DFT results

Crystal & System & Theory & Remark & Result \\
\hline
clean W(110) & C atom (in C11H10Co2O5; bonded to O and Co, and to 3 W of the surface; one of 3 alike) of the adsorbed product of the step CCTBA → CO* + C11H10Co2O5* (CCTBA dissociates at its Co-C bond), adsorbed at an areal density of 0.88/nm² & r²SCAN ΔSCF on r²SCAN+rVV10 geometries & not checked against measurements; the product may have lower forms & core-level C 1s binding-energy shift (relative to C bonded to O and Co in gaseous CCTBA, a mean over 6 such atoms, after adding the adsorbate-free surface's work function) -3.53 eV; initial-state part of the C 1s shift (relative to C bonded to O and Co in gaseous CCTBA, a mean over 6 such atoms, after adding the adsorbate-free surface's work function) -0.23 eV; final-state (screening) part of the C 1s shift (relative to C bonded to O and Co in gaseous CCTBA, a mean over 6 such atoms, after adding the adsorbate-free surface's work function) -3.30 eV \\
SiO$_{2}$-covered 4H-SiC(1-100) & added C atom (bonded to 3 C at 1.48 to 1.56 Å; 1.0 Å into the 4H-SiC from the interface) at interstitial C (charge -1; spin moment 1 μB; 0.9 Å into the 4H-SiC from the interface) in a stack & r²SCAN ΔSCF on HSE06 geometries & atoms' shifts narrowly missed their lab check; one small model of the interface; the mean of any spin-split line; includes a wider rearrangement of the stack; atoms move off their sites; includes a move of the unpaired electrons, which photoemission may not show & C 1s XPS chemical shift from the mean binding energy in the defect-free 4H-SiC interior 0.73 eV \\